Simulation summary

Within r²SCAN, Ga substituting for Sn (site 2 of 3) in La2IrSn8 (space group Cmmm) (1 in 24) is found to have a N(E) within ~0.4 eV of EF of 0.377 states/eV per atom.
The (10-11) surface of Pt3Al2 (space group P63/mmc) (8.8 Å film) was studied in PBEsol, where its N(E) within ~0.2 eV of EF equals 0.341 states/eV per atom.
Ca2SnO4 (100) (space group Pbam) (t_film = 8.6 Å) was studied in SG4, where its calculated Eg (direct) equals 1.868 eV. Experiment gives bulk Ca2SnO4 (Pbam) a band gap of 5.05 eV.
Within DD-RSH-CAM, BiGaO3 (space group Pmc21) is found to have a calculated largest Eg near the Fermi energy of 4.259 eV and a calculated E_LUMO − E_HOMO of 4.259 eV.
Within rev-vdW-DF2, a neutral Sb vacancy (site 5 of 5) in BiSb5Se2Te7 (space group P3m1) (45-atom cell) is found to have a calculated largest Eg near the Fermi energy of 0.303 eV and a calculated E_LUMO − E_HOMO of 0.000 eV.
Within r2SCAN+D3(BJ), AgIn3 (11-20) (space group P-6m2) (t_film = 6.5 Å) (remark: doubtful: the cells may differ in a second way, such as a distortion that only some of them made, so their differences needn't come from the stated change) is found to have a surface formation energy of 0.55 J m-2.
The neutral v_S defect (site 2 of 6) in Cd7HgS6Te2 (space group P3m1) (48-atom cell, μi = μi(pure element)) was studied in r2SCAN+D3(BJ)-ATM, where its formation enthalpy equals 3.06 eV.
A neutral W-on-Mo antisite (next to 6 Se) in WMo3Se7Te (space group Pm) (24-atom cell, from the pure elements) was studied in MACE-MPA-0 (machine-learned potential) (remark: doubtful: it includes the strain energy of another functional's geometry), where its formation enthalpy equals 0.34 eV.